DFT results

OFR2 gives Cr2WNi9 (#164) (remark: doubtful: it includes the strain energy of another functional's geometry) a formation enthalpy of 0.0 eV atom⁻¹.
GGA-PBEsol gives Co2Fe3 (#12) a DOS within ~0.2 eV of EF of 0.812 states/eV per atom, a DOS spin polarization near EF of -53.95 %, a Voigt–Reuss–Hill shear modulus of 104.3 GPa, a modulus of elasticity (Hill average) of 269.6 GPa, a largest local magnetic moment (spin contribution) of 2.578 Bohr magnetons and a Poisson's ratio (Voigt–Reuss–Hill average) of 0.293.
r²SCAN+D3(BJ)-ATM gives AgIn2Ga3S4Se4 (#3) a calculated band gap of 0.7 eV.
MACE-MPA-0 (machine-learned potential) predicts that HfWN (#157) has a formation enthalpy of -0.7 eV atom⁻¹.
DD-RSH-CAM gives MgPtO3 (#63) a calculated band gap of 4.3 eV.
rVV10 predicts that Hf3S2Se3Te (#8) has an atomic volume of 26 Å3/atom.
PET-OMAD-S (machine-learned potential) predicts that AlB3P4 (Cm) has a Voigt–Reuss–Hill shear modulus of 87.57 GPa, a modulus of elasticity (Hill average) of 214.3 GPa, a maximum zone-centre vibrational frequency of the computational cell of 722.9 cm⁻¹, an alloy formation enthalpy from the P63mc parent compounds BP and AlP of 227.4 meV per atom, a Poisson's ratio (Voigt–Reuss–Hill average) of 0.224 and a hardness (Vickers, empirical estimate) of 13.22 GPa.
HSE06 gives InGaAlSb3 (#44) a calculated direct gap Eg,dir of 0.910 eV.
TASK gives Be2AsN3 (#36) a calculated direct gap Eg,dir of 5.063 eV.
WC gives Fe2Pt3Ni (#12) a calculated band gap of 0.0 eV.
MACE-MPA-0 (machine-learned potential) predicts that MoCu2Al (#65) has a maximum zone-centre vibrational frequency of the computational cell of 316.4 cm⁻¹.
GGA-PBEsol predicts that Sn2O3 (P21/c) has an average electronic part of the relative permittivity of 6.666 and an orientationally averaged refractive index in the long-wavelength limit of 2.582.